Calculated properties

Task: estimate the PBE0-D3(BJ)/SMD//B3LYP-D4 result for aqueous W-O scission with HBr as the etching species (WO2(OH)-OWO2OH cluster for WO3) (reactants plus 3 explicit H2O, preformed etchant complex conc. 1 M, incoming group attaches to the metal first) (remark: this method missed its lab check; the metal has fewer neighbors than in many solids, so may react far more easily than its film; the metal may hold too few waters; ωB97M-V's barriers on metals are below measured ones; forms with a further bridge, which can be much lower, were left out).
Answer: effective activation Gibbs energy at 25 °C (maximum rise above the lowest preceding minimum, reactants included) 61.4 kJ/mol and log10 of the per-bond transition state theory rate in s⁻¹ at 25 °C with 1 M preformed etchant complex 2.0

Q: What does LC-ωPBE-D3(BJ)/SMD//B3LYP-D4 give for the aqueous-phase reaction of HF2⁻ with Ge(GeH3)(OH)2-GeH3 (Ge cluster model) that breaks the Ge-Ge bond (explicit solvation by 3 further H2O, 1 mol dm⁻³ etchant, direct mechanism involving no adduct, as an alternative to the lowest route found) (remark: this method missed its lab check; ωB97M-V's barriers for Ge and SiGe are far above those from measured etch rates)?
A: The effective activation Gibbs energy at 25 °C (maximum rise above the lowest preceding minimum, reactants included) is 158.7 kJ/mol.

Task: estimate the LC-ωPBE-D3(BJ)/SMD//B3LYP-D4 result for the breaking of the Si-N bond of the SiN_x model cluster Si(NH2)F2-NHSiH3 by the HF/H3O⁺ pair in water (3 more waters included explicitly, 1 mol dm⁻³ etchant with its components already associated, proceeds associatively, not by the lowest path found) (remark: this method missed its lab check; ωB97M-V's Si-N barriers are far below those from measured etch rates).
Answer: effective activation Gibbs energy at 25 °C (maximum rise above the lowest preceding minimum, reactants included) 53.7 kJ/mol

Q: What does ωB97M-V/SMD//B3LYP-D4 give for the aqueous cleavage of the In-N bond of [In(OH)3-NH2]⁻ (a cluster model of InN in an alkali) by acid hydrolysis with H3O⁺ (extra explicit H2O: 3, etchant: 1 mol/L, reaction type: hydrolysis) (remark: this method missed its lab check; the metal has fewer neighbors than in many solids, so may react far more easily than its film; the metal may hold too few waters; ωB97M-V's barriers on metals are below measured ones)?
A: The effective activation Gibbs energy at 25 °C (maximum rise above the lowest preceding minimum, reactants included) is 45.0 kJ/mol and the decadic logarithm of the Eyring–Polanyi rate per bond in s⁻¹ at 25 °C with etchant at 1 mol dm⁻³ is 4.9.

Q: What does ωB97M-V/SMD//B3LYP-D4 give for the wet-etch step in which aqueous HF2⁻ breaks the Si-O bond of the SiO2 cluster model Si(OSiH3)(OH)F-OSiH3 (microsolvated by 3 extra waters, 1 mol/L etchant, associative route) (remark: this method missed its lab check)?
A: The effective activation Gibbs energy at 25 °C (maximum rise above the lowest preceding minimum, reactants included) is 42.1 kJ/mol, the decadic logarithm of the Eyring–Polanyi rate per bond in s⁻¹ at 25 °C with etchant at 1 mol dm⁻³ is 5.4 and the log k2 (Eyring, per bond, k2 in M⁻¹ s⁻¹, 25 °C, infinite dilution) is 5.4.

Q: What does r2SCAN-D4/SMD//B3LYP-D4 give for the Si(NH2)3-NH2 + HF reaction in water (Si–N bond breaking, silicon nitride cluster model) (microsolvated by 3 extra waters, 1 mol/L etchant, associative route, not the most favorable path found) (remark: this method missed its lab check; ωB97M-V's Si-N barriers are far below those from measured etch rates)?
A: The effective activation Gibbs energy at 25 °C (maximum rise above the lowest preceding minimum, reactants included) is 20.8 kJ/mol.

Task: estimate the LC-ωPBE-D3(BJ)/SMD//B3LYP-D4 result for the aqueous cleavage of the In-Sb bond of In(OH)2(H2O)-SbH2 (a cluster model of InSb) by H3PO4 (3 further explicit waters, etchant at 1 mol/L, a path on which the metal first binds the new group) (remark: this method missed its lab check; the metal has fewer neighbors than in many solids, so may react far more easily than its film; the metal may hold too few waters; ωB97M-V's barriers on metals are below measured ones).
Answer: effective activation Gibbs energy at 25 °C (maximum rise above the lowest preceding minimum, reactants included) 100.2 kJ/mol and decadic logarithm of the Eyring–Polanyi rate per bond in s⁻¹ at 25 °C with etchant at 1 mol dm⁻³ -4.8

Task: estimate the PBE0-D3(BJ)/SMD//B3LYP-D4 result for water attack on the SiN_x model cluster Si(NHSiH3)2(NH2)-NHSiH3 in the aqueous phase with rupture of the Si–N bond (associative pathway in pure water, 3 extra explicit H2O) (remark: this method missed its lab check; ωB97M-V's Si-N barriers are far below those from measured etch rates).
Answer: effective activation Gibbs energy at 25 °C (maximum rise above the lowest preceding minimum, reactants included) 80.5 kJ/mol and common logarithm of the transition-state theory (TST) rate per bond per second in pure water at 25 °C -1.3

Task: estimate the ωB97M-V/C-PCM//B3LYP-D4 result for the aqueous cleavage of the In-P bond of InCl2(H2O)-PH2 (a cluster model of InP) by acid hydrolysis with H3O⁺ (3 further explicit waters, etchant at 1 mol/L, hydrolysis) (remark: this method missed its lab check; the metal has fewer neighbors than in many solids, so may react far more easily than its film; the metal may hold too few waters; ωB97M-V's barriers on metals are below measured ones).
Answer: effective activation Gibbs energy at 25 °C (maximum rise above the lowest preceding minimum, reactants included) 77.9 kJ/mol and decadic logarithm of the Eyring–Polanyi rate per bond in s⁻¹ at 25 °C with etchant at 1 mol dm⁻³ -0.9

Task: estimate the r2SCAN-D4/SMD//B3LYP-D4 result for aqueous Ga-O scission with H2SO4 as the etching species (Ga(OH)2(H2O)-OGa(OH)2(H2O) cluster for Ga2O3) (reactants plus 3 explicit H2O, preformed etchant complex conc. 1 M, incoming group attaches to the metal first) (remark: this method missed its lab check; the metal has fewer neighbors than in many solids, so may react far more easily than its film; the metal may hold too few waters; ωB97M-V's barriers on metals are below measured ones; forms with a further bridge, which can be much lower, were left out).
Answer: effective activation Gibbs energy at 25 °C (maximum rise above the lowest preceding minimum, reactants included) 57.6 kJ/mol and log10 of the per-bond transition state theory rate in s⁻¹ at 25 °C with 1 M preformed etchant complex 2.7

Task: estimate the r2SCAN-D4/SMD//B3LYP-D4 result for the aqueous cleavage of the Hf-O bond of Hf(OH)3-OSi(OH)3 (a cluster model of a silicate of Hf) by water (hydrolytic cleavage in neat water with 3 additional explicit waters) (remark: this method missed its lab check; the metal has fewer neighbors than in many solids, so may react far more easily than its film; the metal may hold too few waters; ωB97M-V's barriers on metals are below measured ones; forms with a further bridge, which can be much lower, were left out).
Answer: effective activation Gibbs energy at 25 °C (maximum rise above the lowest preceding minimum, reactants included) 44.5 kJ/mol and common logarithm of the transition-state theory (TST) rate per bond per second in pure water at 25 °C 5.0

Task: estimate the ωB97M-V/C-PCM//B3LYP-D4 result for the aqueous cleavage of the Si-B bond of SiH2(OH)-BH3⁻ (a cluster model of boron-doped silicon) by water (neat H₂O, 3 added explicit H₂O, direct route other than the lowest-lying one located, no intermediate adduct) (remark: this method missed its lab check).
Answer: effective activation Gibbs energy at 25 °C (maximum rise above the lowest preceding minimum, reactants included) 141.5 kJ/mol

Task: estimate the LC-ωPBE-D3(BJ)/SMD//B3LYP-D4 result for the aqueous cleavage of the Si-O bond of Si(OH)2F-OSi(OH)3 (a cluster model of SiO2) by F⁻ (3 further explicit waters, etchant at 1 mol/L, associative path) (remark: this method missed its lab check).
Answer: effective activation Gibbs energy at 25 °C (maximum rise above the lowest preceding minimum, reactants included) 67.1 kJ/mol and decadic logarithm of the Eyring–Polanyi rate per bond in s⁻¹ at 25 °C with etchant at 1 mol dm⁻³ 1.0

Q: What does LC-ωPBE-D3(BJ)/SMD//B3LYP-D4 give for aqueous Si-O scission with HCl as the etching species (Si(OH)2F-OSiH3 cluster for SiO2) (3 more waters included explicitly, 1 mol dm⁻³ etchant with its components already associated, proceeds associatively, not by the lowest path found) (remark: this method missed its lab check)?
A: The effective activation Gibbs energy at 25 °C (maximum rise above the lowest preceding minimum, reactants included) is 92.2 kJ/mol.

Q: What does PBE0-D3(BJ)/SMD//B3LYP-D4 give for acidic Si–C hydrolysis (cluster: Si(CH3)3-CH3, model for: low-k SiCOH, etchant: aq. H3O⁺) (dissociative mechanism, 3 additional explicit waters, etchant concentration 1 mol/L) (remark: this method missed its lab check; probably too high, as the hydronium must stay beside the bond)?
A: The effective activation Gibbs energy at 25 °C (maximum rise above the lowest preceding minimum, reactants included) is 149.9 kJ/mol and the decadic logarithm of the Eyring–Polanyi rate per bond in s⁻¹ at 25 °C with etchant at 1 mol dm⁻³ is -13.5.

Task: estimate the ωB97M-V/SMD//B3LYP-D4 result for Ge–Ge oxidation in GeH(GeH3)F–GeH3 (Ge cluster model) by CH3CO3H(aq) (+3 explicit H2O, 1 M etchant, 1-step oxidation, alternative to the lowest route found) (remark: this method missed its lab check; probably too high, as this functional overestimates saddles with a long O-O bond; ωB97M-V's barriers for Ge and SiGe are far above those from measured etch rates).
Answer: effective activation Gibbs energy at 25 °C (maximum rise above the lowest preceding minimum, reactants included) 125.9 kJ/mol